First-principles data

Crystal	System	Functional	Remark	NQCC C_Q for ¹⁷O [MHz]
amorphous In-Ga-Zn oxide (In:Ga:Zn = 2:3:1)	O atom (bonded to 1 In and 2 Ga; to 1 In, 2 Ga and 1 Zn without the defect; 2.38 Å from the defect) at interstitial H (charge +1; as a hydroxyl; nearest metals Zn at 2.5 Å, In at 2.7 Å, Zn at 2.7 Å, In at 2.8 Å and Ga at 3.1 Å)	HSE06 on r2SCAN geometries	such values missed their lab check; a learned potential made the glass; includes a lasting rearrangement of the glass; the sign means little, as η is near 1	1.67